First-principles data

Within PBEsol+DMFT, RuTi2O6 in P312, #149 (+0.75% biaxial strain in the (0001) plane) is found to have a largest long-lived d-shell local moment in the paramagnetic state of 1.600 Bohr magnetons and a highest instantaneous on-site magnetic moment of the d electrons of 2.022 Bohr magnetons.
Pb2WTiO6 in C2/m was studied in PBEsol+DMFT, where its largest long-lived d-shell local moment in the paramagnetic state equals 0.125 Bohr magnetons, its highest instantaneous on-site magnetic moment of the d electrons equals 1.308 Bohr magnetons and its mass enhancement m*/m equals 1.074.
Within PBEsol+DMFT, BiFeO3 in R-3c is found to have a largest long-lived d-shell local moment in the paramagnetic state of 4.667 Bohr magnetons and a highest instantaneous on-site magnetic moment of the d electrons of 4.697 Bohr magnetons.
CrIn in Fd-3m was studied in PBEsol+DMFT, where its largest long-lived d-shell local moment in the paramagnetic state equals 4.416 Bohr magnetons and its highest instantaneous on-site magnetic moment of the d electrons equals 4.491 Bohr magnetons.
MgScRhPt in P4/nmm was studied in PBEsol+DMFT, where its largest long-lived d-shell local moment in the paramagnetic state equals 0.056 Bohr magnetons, its highest instantaneous on-site magnetic moment of the d electrons equals 1.092 Bohr magnetons and its mass enhancement m*/m equals 1.050.
ilmenite nickel titanate (at 8 GPa) was studied in PBEsol+DMFT, where its largest long-lived d-shell local moment in the paramagnetic state equals 1.828 Bohr magnetons and its highest instantaneous on-site magnetic moment of the d electrons equals 1.881 Bohr magnetons.
Within PBEsol+DMFT, MnAu8Cu2 in C2/m, #12 (-0.75% biaxial strain in the (100) plane) is found to have a largest long-lived d-shell local moment in the paramagnetic state of 3.836 Bohr magnetons and a highest instantaneous on-site magnetic moment of the d electrons of 3.924 Bohr magnetons.
MgLaNi2Ga2 in P-3m1, #164 (+2.4% biaxial strain in the (0001) plane, other dimensions held) was studied in PBEsol+DMFT, where its largest long-lived d-shell local moment in the paramagnetic state equals 0.065 Bohr magnetons, its highest instantaneous on-site magnetic moment of the d electrons equals 0.975 Bohr magnetons and its mass enhancement m*/m equals 1.167.